SevenNet-l3i5 (machine-learned potential) run on Ca4SiGe3 (Cm), on the lattice of Sr4SiGe3 finished: VRH shear modulus G = 16.33 GPa, polycrystalline Young's modulus (Hill) = 37.75 GPa, Poisson's ratio (Hill) = 0.156, speed of sound (longitudinal, polycrystalline) = 3.716 km/s, polycrystalline transverse sound velocity = 2.373 km/s, Debye characteristic temperature from elastic data = 252.5 K
PET-OMat-S (machine-learned potential) run on Y₂LuZn₆Al₆ (Fmmm, #69) finished: VRH shear modulus G = 44.12 GPa, polycrystalline Young's modulus (Hill) = 111.8 GPa, Poisson's ratio (Hill) = 0.267, speed of sound (longitudinal, polycrystalline) = 5.043 km/s, polycrystalline transverse sound velocity = 2.842 km/s, Debye characteristic temperature from elastic data = 356.7 K
DFT-PBEsol run on YAlB2O6 (R-3) finished: VRH shear modulus G = 83.16 GPa, polycrystalline Young's modulus (Hill) = 215.7 GPa, elastic stiffness constant C11 = 369.6 GPa, elastic stiffness constant C12 = 129.5 GPa, elastic stiffness constant C13 = 109.3 GPa
PET-OMat-S (machine-learned potential) run on Lu₃TiSn₂N₂ (P3m1, #156) finished: VRH shear modulus G = 67.41 GPa, polycrystalline Young's modulus (Hill) = 166.6 GPa, elastic stiffness constant C11 = 187.0 GPa, elastic stiffness constant C12 = 63.37 GPa, elastic stiffness constant C13 = 60.20 GPa, elastic stiffness constant C33 = 204.3 GPa
DFT-PBEsol run on Sr4As2O (I4mm) finished: VRH shear modulus G = 33.99 GPa, polycrystalline Young's modulus (Hill) = 83.42 GPa, elastic stiffness constant C11 = 113.1 GPa, elastic stiffness constant C12 = 17.94 GPa, elastic stiffness constant C13 = 26.46 GPa
PET-OMAD-S (machine-learned potential) run on Sn₆Se₅Te (P3̄m1, #164) finished: VRH shear modulus G = 23.08 GPa, polycrystalline Young's modulus (Hill) = 60.12 GPa, elastic stiffness constant C11 = 80.20 GPa, elastic stiffness constant C12 = 27.21 GPa, elastic stiffness constant C13 = 43.62 GPa, elastic stiffness constant C33 = 66.97 GPa
PET-MAD-S 1.6 (machine-learned potential) run on BaTiP₂ (R3̄m, #166) finished: VRH shear modulus G = 48.78 GPa, polycrystalline Young's modulus (Hill) = 119.9 GPa, elastic stiffness constant C11 = 126.2 GPa, elastic stiffness constant C12 = 35.37 GPa, elastic stiffness constant C13 = 45.38 GPa, elastic stiffness constant C33 = 166.9 GPa
MACE-MPA-0 (machine-learned potential) run on Cs₂MnBr₄ (I4/mmm, #139) (remark: not the ground state) finished: VRH shear modulus G = 5.31 GPa, polycrystalline Young's modulus (Hill) = 12.68 GPa, elastic stiffness constant C11 = 21.11 GPa, elastic stiffness constant C12 = 4.24 GPa, elastic stiffness constant C13 = 2.66 GPa, elastic stiffness constant C33 = 7.96 GPa
MACE-MPA-0 (machine-learned potential) run on NiSi₂P₃ (Cc, #9) finished: VRH shear modulus G = 37.15 GPa, polycrystalline Young's modulus (Hill) = 98.98 GPa, Γ-point frequency of the computational cell's topmost phonon branch = 384.0 cm^-1, ΔE relative to the Imm2 configuration = 0.218 meV atom⁻¹, Poisson's ratio (Hill) = 0.332, speed of sound (longitudinal, polycrystalline) = 6.647 km/s
PET-OMat-S (machine-learned potential) run on Na₅Co₂S₄Br (I4mm, #107) finished: VRH shear modulus G = 13.81 GPa, polycrystalline Young's modulus (Hill) = 36.22 GPa, Poisson's ratio (Hill) = 0.312, speed of sound (longitudinal, polycrystalline) = 4.252 km/s, polycrystalline transverse sound velocity = 2.224 km/s, Debye characteristic temperature from elastic data = 264.9 K
MACE-MPA-0 (machine-learned potential) run on HgCd2S2Se (P3m1) finished: VRH shear modulus G = 12.85 GPa, polycrystalline Young's modulus (Hill) = 35.25 GPa, elastic stiffness constant C11 = 68.08 GPa, elastic stiffness constant C12 = 36.22 GPa, elastic stiffness constant C13 = 32.33 GPa, elastic stiffness constant C33 = 73.30 GPa
DFT-PBEsol run on Na2BeGeSb2 (P3m1) finished: VRH shear modulus G = 17.28 GPa, polycrystalline Young's modulus (Hill) = 44.13 GPa, elastic stiffness constant C11 = 95.93 GPa, elastic stiffness constant C12 = 27.24 GPa, elastic stiffness constant C13 = 11.54 GPa